Rb2GeSeTe (P21/m), on the lattice of K2GeSeTe | r2SCAN meta-GGA | static permittivity: 11.0
CaF6Rb2Zn (Fm-3m, No. 225) | BEEF-vdW | volume: 17.0 Å³/atom
BeCd3S4 (P-43m, No. 215), -0.5% biaxial strain in the (001) plane | M08-HX | theoretical band gap: 4.86 eV
SrMgO2 (P3121) | r2SCAN meta-GGA | volume: 15.3 Å³/atom
Ge3Sn3C2 (Cm) | r2SCAN meta-GGA | density of states within about 0.2 eV of the Fermi level: 0.107 states/eV per atom
In8PAs6Sb (R3m) | PET-OMat-S (machine-learned potential) | lowest optical phonon at the zone centre (negative if imaginary): 20.58 cm⁻¹ | mean lattice thermal conductivity at 300 K: 7.414 W/(m K) | lattice thermal conductivity across the c axis at 300 K: 7.969 W/(m K) | lattice thermal conductivity along the c axis at 300 K: 6.305 W/(m K) | mean lattice thermal conductivity at 300 K with a single isotope of each element: 7.426 W/(m K)
wurtzite aluminum monophosphide, at 3 GPa | AM05 | theoretical band gap: 1.85 eV; vs experiment: AlP (F-43m) at ambient pressure: band gap 2.45 eV (300 K, indirect)
Bi2Mg2O7 (C2/m, No. 12) | HSEsol | volume: 14.4 Å³/atom
InP (P63/mmc), at 2 GPa | HSE06 hybrid DFT | theoretical band gap: 0.00 eV; vs experiment: InP (phase not stated) at ambient pressure: band gap 1.35 eV (direct, approximate)
rocksalt magnesium selenide (Fm-3m, No. 225), -0.75% uniaxial strain along [111] | GGA-PBEsol | energy relative to the unstrained cell: 0.396 meV/atom | uniaxial stress, positive in tension: -0.796 GPa
Cl4HgPbTl2 (C2/m, No. 12), -3% biaxial strain in the (100) plane, other dimensions held | r2SCAN meta-GGA | lowest optical phonon at the zone centre (negative if imaginary): 23.84 cm⁻¹ | mean electronic relative permittivity: 5.022 | long-wavelength refractive index (mean over directions): 2.241
Ba2NiLi (R3m) | r²SCAN+rVV10 | energy of formation: 0.15 eV/atom
GeScTe3 (P-31m, No. 162) | HSE06+D3(BJ) | energy of formation: -0.79 eV/atom
Rb2Ga2SiGe (P-6m2) | r2SCAN meta-GGA | energy of formation: -0.21 eV/atom
CeCuGe (P63/mmc, No. 194), +1.6% biaxial strain in the (0001) plane, other dimensions held | PET-OMat-S (machine-learned potential) (remark: without LO-TO splitting) | top optical phonon: 207 cm-1
Al6HfZn3Zr2 (C2/m, No. 12) | GGA-PBEsol | longitudinal speed of sound in a polycrystal: 6.082 km/s | transverse speed of sound in a polycrystal: 3.715 km/s | elastic Debye temperature: 481.2 K